Simulation summary

Mg3BeN2O (space group P4/mmm) / DFT (r2SCAN) / volume: 10.2 Å³/atom
SrPtZnSi2 (space group F222) / DFT (r2SCAN) / density of states within about 0.4 eV of the Fermi level: 0.329 states/eV per atom / highest zone-centre vibration of the computed cell: 352.9 cm⁻¹
MgIn2Se4 (space group I422) / DFT (r2SCAN) / density: 5.110 g/cm³ / mean distance to the nearest neighbour: 2.685 Å / lattice constant a: 7.458 Å / lattice constant c: 6.658 Å / mean distance from the Mg site to its 8 nearest neighbours: 3.182 Å
Cl4CsKPd (space group #47) / B3PW91 / calculated band gap: 3.53 eV
ordered Sn0.6Ge0.4S2 (space group #164), -2.4% biaxial strain in the (0001) plane / vdW-DF3-opt1 / calculated band gap: 0.48 eV
AlCaH6Na (space group #216), on the lattice of NaSrAlH6 / DD-r2SCANH / calculated smallest direct gap: 4.414 eV
Al2CaPd4Y (space group #187) / DFT (PBEsol) / resistivity at 300 K: 14.2 μΩ cm
La4O (space group #221), -1.6% biaxial strain in the (110) plane / HISS / density of states within about 0.2 eV of the Fermi level: 0.966 states/eV per atom / energy relative to the unstrained cell: 3.743 meV/atom / mean in-plane stress, positive in tension: -1.411 GPa
Bi3Cs3SSe3Te2 (space group #8) / DFT (r2SCAN) / volume: 36.2 Å³/atom
AgIn3Sb2Te2 (space group P-4m2) / DFT (PBEsol) / elastic constant C44: 22.41 GPa / Poisson's ratio (Hill average): 0.328 / longitudinal speed of sound in a polycrystal: 3.361 km/s / transverse speed of sound in a polycrystal: 1.701 km/s / elastic Debye temperature: 175.5 K
CrGe (space group #198) / rev-vdW-DF2+SOC / density of states within about 0.2 eV of the Fermi level: 0.993 states/eV per atom / largest spin moment on one atom: 0.977 μB / largest orbital moment on one atom, in size: 0.005 μB
ordered Mg0.25Zn0.5Cd0.25Te0.5Se0.5 (space group #6) / DFT (r2SCAN) / formation energy: -0.80 eV/atom